Simulation summary

compound; symmetry; case; theory; remark; result
Ta2N; P-31m; vacancy-assisted K migration, Ta-site substitutional–vacancy pair, vacancy also on the Ta site; PBEsol on r2SCAN geometries; the same calculation in r2SCAN missed its lab check; diffusion activation energy at constant vacancy concentration 3.58 eV
InP; -; P–Mg defect pair (P_In–Mg_In), charge 0, spin 1/2, about C1 symmetry, nucleus: In with 4 P at 2.54 to 2.61 Å, 6.43 Å from the atom with the most spin; DD-PBE0 on HSE06 geometries; -; site spin magnetisation (Voronoi-cell integration) 0.017 electrons
interstitial H near the interface of Si2N2O on Si(001); -; 2.7 Å into the Si from interface 1, bonded to 1 N at charge +1, bonded to 1 Si at charge -1; HSE06; "one site in one model; its depth differs with its charge; this method missed its lab check"; effective correlation energy U for defect charge q = 0 -0.67 eV
amorphous 2:1:3 indium-gallium-zinc oxide; -; "O atom (bonded to 1 In and 2 Zn; 3.66 Å from the defect) at interstitial H (charge +1; as a hydroxyl; nearest metals Zn at 2.3 Å, Zn at 2.5 Å, Zn at 2.5 Å, Zn at 2.6 Å and Ga at 2.8 Å)"; HSE06 on r2SCAN geometries; "such values missed their lab check; a learned potential made the glass"; ¹⁷O quadrupolar coupling constant C_Q 5.61 MHz